r2SCAN+rVV10 predicts that CsLaCd2Cl8 (P-1) has an EFG Vzz (Cs) of -8.59 ×10²¹ V/m², a η of the EFG at Cs of 0.68, a Cs quadrupolar coupling magnitude of 0.712 MHz, a highest-frequency Cs NQR line of 0.145 MHz, an EFG Vzz (La) of -7.99 ×10²¹ V/m² and a η of the EFG at La of 0.56. r2SCAN gives Cr3SnN (P-4m2) (remark: metallic, and in good metals electrons carry most of the heat) a bulk-to-shear modulus ratio of 2.55, a speed of longitudinal sound waves of 5.05 km s⁻¹, a shear wave velocity of 2.56 km s⁻¹, an average acoustic velocity of 2.87 km s⁻¹, a θD of 356 K and a minimum lattice contribution to the thermal conductivity of 0.98 W/m·K. r2SCAN predicts that Ga6Cu4La (P-6m2) has a volume per atom of 16.0 Å³ per atom. r2SCAN predicts that SmPdGa (Pnma) has a shortest Pd–Ga distance of 2.62 Å and a shortest Sm–Pd distance of 2.93 Å. r2SCAN gives K2HAsO4·6H2O (Cc) an As 4p orbital occupancy per atom of 1.2, an occupied As 4p band center relative to the valence band maximum of -3.91 eV, an O 2p orbital occupancy per atom of 5.0 and an occupied O 2p band center relative to the valence band maximum of -2.46 eV. r2SCAN predicts that Y5Au2Sn (I4/mcm) has an EFG Vzz (Sn) of -5.47 ×10²¹ V/m² and a η of the EFG at Sn of 0.00. r2SCAN+rVV10 gives ordered Ba0.5Sr1.5Ir (C2/m) a Ba magnetic moment of 0.03 μ_B. r2SCAN predicts that YInB2O6 (R-3) has an effective mass of electrons of 0.61 m₀. HSE06 gives Bi2Ba3 (P-3m1) a calculated Eg of 0.59 eV. r2SCAN+rVV10 predicts that BaTlTeBr (R-3m) has a formation energy from the elements of -1.54 eV per atom. r2SCAN gives Sr(BH4)2 (Pbcn) a bulk modulus K of 24 GPa. r2SCAN predicts that Ba2Au4In3Sb (P-4m2) has an interband imaginary permittivity ε″ at 0.5 eV of 79, an interband imaginary permittivity ε″ at 0.75 eV of 50, an interband imaginary permittivity ε″ at 1 eV of 34, an interband imaginary permittivity ε″ at 1.25 eV of 28, an interband imaginary permittivity ε″ at 1.5 eV of 25 and an interband imaginary permittivity ε″ at 2 eV of 17.